First-principles data

With r2SCAN meta-GGA, we obtain for Sn3Ge12Si (R3m) (+1.6% biaxial strain in the (0001) plane) a mean atomic volume of 25.6 Å^3/atom.
Calculations on AgCd2AlSe4 (Cm) with PET-OMAD-S (machine-learned potential) yield a G_Hill of 14.51 GPa, a Hill Young's modulus EH of 39.75 GPa, a Voigt-Reuss-Hill Poisson ratio ν_VRH of 0.370, a longitudinal wave velocity of the polycrystalline aggregate of 3.620 km s⁻¹, a transverse elastic wave velocity in the polycrystal of 1.645 km s⁻¹ and a θD from the mean sound velocity of 186.0 K.
Calculations on RbBaCl3 (R-3) with GW (G0W0 from r²SCAN) yield a calculated band-gap energy of 8.10 eV.
With PET-OMAD-S (machine-learned potential), we obtain for ZrAu2Al (Fm-3m) a longitudinal wave velocity of the polycrystalline aggregate of 3.630 km s⁻¹, a transverse elastic wave velocity in the polycrystal of 1.157 km s⁻¹ and a θD from the mean sound velocity of 150.6 K.
With DFT (PBEsol), we obtain for CrMoNb2N4 (P-6m2) a ΔEf of -0.87 eV atom⁻¹.
Calculations on BeAs2 (C2/c) (pressure: 4 GPa) with optB88-vdW yield a calculated Eg^dir of 0.437 eV.
Calculations on InAt (Fm-3m) with DFT-LDA yield an incompressibility of 21 GPa.
With DFT-LDA, we obtain for IrLiS2 (P-3m1) a θD from the mean sound velocity of 346.8 K.
With HSE06 hybrid DFT, we obtain for Ga7P2As3Sb2 (Cm) (pressure: 1 GPa) a calculated band-gap energy of 1.01 eV.
Calculations on C10H4Bi2S2 (P2_1/c) with r²SCAN+D3(BJ) yield a ΔEf of 0.36 eV atom⁻¹.
With PBEsol+DMFT, we obtain for TiMnIrRu (F-43m) a calculated band-gap energy of 0.00 eV.
With DFT-LDA, we obtain for NiTi2 (I4/mcm) a density of states N(E) averaged over approximately EF ± 0.2 eV of 1.545 states/eV per atom.
Calculations on Bi (I4/mmm) with MN15-L yield a density of states N(E) averaged over approximately EF ± 0.2 eV of 0.622 states/eV per atom and an average vF of 14.26 10⁵ m/s.
With PET-MAD-S 1.6+D3(BJ) (machine-learned potential), we obtain for As2S2Se (R-3m) (+0.75% isotropic strain within the (0001) plane) a mean atomic volume of 21.3 Å^3/atom.
With DFT (PBEsol), we obtain for Cr3HfC2N2 (R-3m) (remark: not the ground state; doubtful) a mean atomic volume of 9.4 Å^3/atom.
With HSE06 hybrid DFT, we obtain for CdAg2SiSTe3 (Cm) (remark: doubtful: it includes the strain energy of another functional's geometry) a ΔEf of -0.33 eV atom⁻¹.
Calculations on MgScBi (P4/nmm) with SCAN (remark: doubtful: it includes the strain energy of another functional's geometry) yield a ΔEf of -0.46 eV atom⁻¹.
With HSE06 hybrid DFT, we obtain for ordered BaSe0.4S0.4Te0.2 (Immm) a calculated Eg^dir of 2.792 eV.
Calculations on LaNa2SbSe4 (P2/m) with r²SCAN-L yield a ΔEf of -1.31 eV atom⁻¹.
With DFT (PBEsol), we obtain for Sn3Y (I4/mmm) an incompressibility of 62 GPa.
With HSE12s, we obtain for Cs2Te5 (C2/m) (with the lattice vectors of Rb2Te5) a calculated Eg^dir of 1.293 eV.
With PET-OMat-S (machine-learned potential), we obtain for Pb2Pd2Nd (I4/mmm) (remark: not the ground state) a ΔEf of -0.39 eV atom⁻¹.
With rev-vdW-DF2, we obtain for N (P2_1) (pressure: 4 GPa) a G_Hill of 5.66 GPa, a Hill Young's modulus EH of 15.65 GPa and a Voigt-Reuss-Hill Poisson ratio ν_VRH of 0.383.
With rVV10, we obtain for C2H6Hg (P2_1/c) (pressure: 2 GPa) an electron effective mass m* of 0.85 m0.
With DFT (PBEsol), we obtain for Ge3C2 (I-4m2) a mean atomic volume of 14.2 Å^3/atom.
Calculations on hexagonal Gd2O3 with DD-r²SCANH yield a net magnetization of 2.80 μB per atom.
With r²SCANh, we obtain for ordered MgPbSb0.5P0.5As (P1) a calculated Eg^dir of 0.558 eV.
With r2SCAN meta-GGA, we obtain for Au3AgO4 (P1) a mass density of 10.06 g/cm³, an average nearest-neighbour interatomic distance of 2.010 Å, an a-axis length of 6.732 Å, a lattice constant b of 6.753 Å and a unit-cell parameter c of 6.910 Å.
With HSE06 hybrid DFT, we obtain for PbCd3S3Se (R3m) (at 2 GPa) a calculated Eg^dir of 1.928 eV.
Calculations on Al5Co2Ta (I4/mmm) (pressure: 6 GPa) with r2SCAN meta-GGA yield a calculated band-gap energy of 0.00 eV.
With r2SCAN meta-GGA, we obtain for MoPbSe4 (P-1) a ΔEf of -0.41 eV atom⁻¹.
With r²SCAN+D3(BJ), we obtain for PNO2F6 (C2/m) (+2% isotropic strain within the (001) plane) (remark: doubtful) a mean atomic volume of 11.6 Å^3/atom.